Calculated properties

| Crystal | Symmetry | System | Method | Remark | net magnetization [μB/atom] |
|---|---|---|---|---|---|
| bcc Fe | Im-3m | (110) facet, 4.0 Å thick film | DFT (PBE) | - | 2.7 |
| HfVO4 | - | (010) film, about 13 Å thick ({110} on the underlying tetragonal axes), with S for the outermost O | DFT-LDA | - | 0.2 |
| rock-salt MnO | Fm-3m | (001) facet, 13.3 Å thick film | DFT-LDA | not the ground state | 2.4 |
| VSnSe4 | C2/m | sheet, 1 layer | DFT-LDA | - | 0.1 |
| WFe2Al | Fm-3m | (110) surface, 6.2 Å film | DFT (PBE) | not the ground state | 0.0 |
| Heusler Ni2MnSn | Fm-3m | (110) facet, 4.3 Å thick film | DFT (PBE) | - | 1.1 |
| CrReO4 | P-43m | - | MS2 | - | 0.8 |
| FeCl2 | R-3m | nanosheet, 4 ML | DFT-LDA | - | 1.3 |
| L11 CoPt | - | (11-20) facet, 9.3 Å thick film | DFT-LDA | - | 1.1 |
| TiVO4 | P-421m | (100) facet, 6.8 Å thick film | DFT (PBEsol) | - | 0.2 |
| TiGaCl6 | R3 | nanosheet, 2 ML | rVV10 | - | 0.1 |
| Fe3InC | Pm-3m | - | DFT (PBE) | - | 0.7 |